Calculated properties

[HSE06@PBE] AlGa3P2As2 (space group Cm): calculated Eg (direct) = 2.056 eV
[r2SCANh] Mo3Se4Te2 (space group P3m1), under 2 GPa pressure: calculated Eg (direct) = 1.333 eV
[r²SCAN] K2CaCd2Te4 (space group C2/m), on the lattice of K2SrCd2Te4: calculated Eg (direct) = 1.752 eV
[DD-RSH-CAM] CH5NO2 (space group Pc), under 2 GPa pressure: calculated Eg (direct) = 9.689 eV
[HSE] PbO2 (space group Pnma) (remark: doubtful): calculated Eg (direct) = 0.612 eV
[HSE] RbKSnCl6 (rubidium potassium tin chloride) (space group I-4): calculated Eg (direct) = 4.227 eV, G_Hill = 2.70 GPa, Young's modulus (Voigt–Reuss–Hill average) = 7.38 GPa, second-order elastic constant C11 = 16.46 GPa, second-order elastic constant C12 = 4.87 GPa, second-order elastic constant C13 = 6.85 GPa
[DD-PBE0] HfSiO4 (space group Cmmm): calculated Eg (direct) = 4.143 eV
[r²SCAN] Li8ZrSnO8 (lithium zirconium tin oxide) (space group Amm2): calculated Eg (direct) = 3.925 eV
[HSE] Ag2HgSnS2Te2 (space group Aem2): calculated Eg (direct) = 0.757 eV, median of the optical transition energies = 4.150 eV
[HSE] Ta2SnO6 (tantalum tin oxide) (space group C2/m), (001) in-plane biaxial strain of -1.6%: calculated Eg (direct) = 3.692 eV
[GGA-PBEsol] MgPbHg2Te4 (space group I-42m): calculated Eg (direct) = 0.989 eV
[B1WC] ZrTeF2 (space group Pmmn): calculated Eg (direct) = 1.257 eV, median of the optical transition energies = 4.290 eV
[HSE] K3BiAs6Se12 (space group P-3), +2% uniaxial strain along [1-100]: calculated Eg (direct) = 2.094 eV
[r2SCAN+D3(BJ)] Te2O2SeS (space group Pm), (001) in-plane biaxial strain of -1%: calculated Eg (direct) = 1.893 eV
[GGA-PBEsol] KAcFeH6 (potassium actinium iron hydride) (space group P3m1): calculated Eg (direct) = 1.204 eV
[MS2] GaB2NP2 (space group P3m1), on the lattice of GaB2NAs2: calculated Eg (direct) = 0.956 eV
[TPSSh] CdZn2SeTe2 (space group P3m1), +1.5% uniaxial strain parallel to [11-20]: calculated Eg (direct) = 0.875 eV
[GGA-PBEsol] Sb2O3 (space group P63mc), at 8 GPa: calculated Eg (direct) = 0.720 eV [experiment: Sb2O3 (orthorhombic, Pccn) at ambient pressure: optical gap 3.3 eV]
[DD-RSH-CAM] C20H14N2S6 (space group P21/c): calculated Eg (direct) = 2.548 eV
[HSE] HfSn2Se6 (hafnium tin selenide), isolated sheet, constrained to the HfSn2S6 lattice: calculated Eg (direct) = 1.628 eV
[HSE] Ga6AlAsSb6 (space group Imm2): calculated Eg (direct) = 0.876 eV, hole eff. mass (directional harmonic avg.) = 0.112 m0
[PBE0] Sr2RhH5 (strontium rhodium hydride) (space group I4mm): calculated Eg (direct) = 1.903 eV
[WC] Pb2SiO4 (space group Pnma), under 2.5 GPa pressure: calculated Eg (direct) = 3.100 eV
[HSE06+D3(BJ)] C10H12P2 (space group P-1): calculated Eg (direct) = 3.533 eV